When MgRh2Si (space group No. 225) is calculated with DFT-r2SCAN, the shear modulus is 91.5 GPa, the Young's modulus (Y) is 238 GPa, the Poisson coefficient is 0.30, the density ρ is 8.14 g/cm3, the bulk modulus B is 201 GPa and the universal anisotropy is 0.04. We ran r2SCAN shifted to the HSE06 gap on Ac3Nb2N5S2 (space group No. 139) and found that its refractive index at 589 nm (E ⊥ c) is 3.30 and its RI at 589 nm (along c) is 3.17.